Within r2SCAN+rVV10, P1 Sr2 in R3̄m, rhombohedral is found to have an energy of formation of -1.01 eV/atom.

Within DFT-HSE06, N1 Ti3 in R3̄c, rhombohedral (remark: doubtful: it includes the strain energy of another functional's geometry) is found to have an energy of formation of -1.06 eV/atom.

TaMn2Co3 in Cmmm was studied in DFT-r2SCAN, where its energy of formation equals -0.27 eV/atom.

Sc3RhGaAl2SnGe in Pm was studied in LAK (remark: doubtful: it includes the strain energy of another functional's geometry), where its energy of formation equals -0.72 eV/atom.

Within SevenNet-l3i5 (machine-learned potential), Au1 Sb1 Yb1 in P6₃mc, hexagonal is found to have an energy of formation of -0.88 eV/atom.

Fe1 K1 O3 in R3̄m, rhombohedral was studied in DFT (LDA) (remark: doubtful: it includes the strain energy of another functional's geometry), where its energy of formation equals -1.79 eV/atom.

Al2 As3 B1 In2 N2 in Pm, monoclinic was studied in DFT-HSE06 (remark: doubtful: it includes the strain energy of another functional's geometry), where its energy of formation equals -0.19 eV/atom.

Within DFT-r2SCAN, Ga2Sc3AlN4P2 in Cm is found to have an energy of formation of -0.96 eV/atom.

Br1 I3 K2 Te1 in Fmm2, orthorhombic was studied in PET-MAD-S 1.6 (machine-learned potential), where its energy of formation equals -1.22 eV/atom.

ordered Nb₂WSi₁.₅Ge₀.₅ in Amm2, orthorhombic was studied in DFT-PBEsol, where its energy of formation equals -0.49 eV/atom.

Within DFT-r2SCAN, Ba2ZnNAs in P21/m is found to have an energy of formation of -0.96 eV/atom.

Pt1 V3 Zr2 in P6₃/mmc, hexagonal was studied in DFT-r2SCAN, where its energy of formation equals -0.46 eV/atom.

Al1 Ga8 Ni6 in R3̄, rhombohedral was studied in DFT-HSE06 (remark: doubtful: it includes the strain energy of another functional's geometry), where its energy of formation equals -0.50 eV/atom.

KNaZnO2 in C2/c was studied in DFT-PBEsol, where its energy of formation equals -1.38 eV/atom.

Ag2 O14 S1 Se3 Ta2 in Pm, monoclinic was studied in MACE-MPA-0+D3(BJ) (machine-learned potential), where its energy of formation equals -1.57 eV/atom.

Ba1 Cu1 Ge1 Sr1 in R3m, rhombohedral was studied in DFT-PBEsol, where its energy of formation equals -0.36 eV/atom.